Within HSE06 on r²SCAN geometries, an O atom (bonded to 1 In, 1 Ga and 1 Zn; to 2 In, 1 Ga and 1 Zn without the defect; 3.93 Å from the defect) at interstitial H (charge +1; as a hydroxyl; nearest metals Zn at 2.4 Å, Zn at 2.5 Å, Zn at 2.7 Å, In at 3.1 Å and Ga at 3.4 Å) in reduced-density amorphous InGaZnO4 (ρ = 5.53 g cm⁻³) (remark: such values missed their lab check; a learned potential made the glass; includes a lasting rearrangement of the glass) is found to have a NQCC C_Q for ¹⁷O of -4.44 MHz.